With rev-vdW-DF2, we obtain for the reaction Sc(Me-amd)Cp2* → ScCp2* + Me-amd* on Al/Sc-terminated Al3Sc(111) precovered with 6.9 H per nm² (2.03 nm² cell, Me-amd: N,N'-dimethylacetamidinate) (remark: this method missed its lab check on clean surfaces' barriers; the search may have missed a lower arrangement of the layer; only an estimate, as no saddle converged; further bonds break past the saddle) an activation barrier from the adsorbed reactant of 1.09 eV. Calculations on a vacancy–Zn defect pair (Vac_O–Zn_Al) in alpha-Al2O3 (charge 0, spin 1/2, about C1 symmetry) with HSE06 yield a net spin on all the Al atoms of 0.40 electrons, a net spin on all the O atoms of 0.33 electrons and a net spin on all the Zn atoms of 0.27 electrons. With rev-vdW-DF2, we obtain for the band of the rock of CH3 bonded to N (the higher in wavenumber of 2 such; one mode per cell) at the reacting site after the step SiMe3(NMe2) → SiMe3* + NMe2* on clean InP(110) slab (1.5 nm² cell) (remark: the product may have lower forms) a harmonic wavenumber of 1207 cm-1. Calculations on Ir(acac)(CO)2(ads) on Ir(100) (acac: acetylacetonate) with rev-vdW-DF2 yield a longest Ir-C bond length within the adsorbate of 2.05 Å. With finite-field PBEsol, we obtain for those unreacted Si-H bonds that were held in place (14 per cell) around the step H* + H* → H2(g) (with one atom from each of two neighbouring top atoms that aren't dimerised (SiH-H and SiH-H); each site atom also has an outer H) on H/Si(001)-(2×1) (2.4 nm² cell) (remark: not checked against measurements; the product may have lower forms; each bond is taken as a local mode) a summed infrared intensity of their stretches (after the step, field normal to the surface) of 188 km/mol. Calculations on the reaction 5 MoH2Cp2(g) + Si3H8(g) → Mo5Si3(s) + 10 CpH(g) + 4 H2(g) with r2SCAN+rVV10//rev-vdW-DF2 (remark: this method missed its lab check, putting depositions too far uphill) yield an electronic reaction energy of -2.27 eV, a reaction free energy with each gas at 1 bar (200 °C) of -7.69 eV, a reaction free energy with each gas at 1 bar (300 °C) of -8.86 eV and a reaction free energy with each gas at 1 bar (400 °C) of -10.00 eV. Calculations on a N–Ga defect pair (N_O–Ga_Hf) in ordered Hf0.5Zr0.5O2 (Pc) (polar orthorhombic phase, Hf and Zr in alternate (001) planes, charge -1, spin 1/2, on the O site with 2 Hf and 1 Zr at a mean 2.11 Å, about C1 symmetry, nucleus: O with 2 Zr at 2.05 to 2.15 Å and 1 Hf at 2.13 Å, 2.86 Å from the atom with the most spin) with PBEsol on HSE06 geometries (remark: this charge is never the stable one) yield an isotropic ¹⁷O hyperfine coupling a of -7.76 MHz, an axial ¹⁷O hyperfine coupling b (A∥ = a + 2b) of -4.28 MHz, a quadrupole coupling eQVzz/h of ¹⁷O of 1.62 MHz and a net spin on the atom (in its Voronoi cell) of 0.026 electrons. Calculations on an O atom (bonded to C and Si; one of 3 alike) of intact adsorbed (3-aminopropyl)triethoxysilane on 1 ML H(fcc)/Ru(0001) (coverage 0.63 per nm²) with r2SCAN ΔSCF on r2SCAN+rVV10 geometries (remark: not checked against measurements; at best metastable, as a reacted form is lower) yield an initial-state part of the O 1s shift (relative to O bonded to C and Si in gaseous APTES, after adding the adsorbate-free surface's work function) of 1.08 eV.